When Rh5La2B4 (space group Fmmm, No. 69) is calculated with r²SCAN, the occupied Rh d-state mismatch relative to copper is 1.11 eV.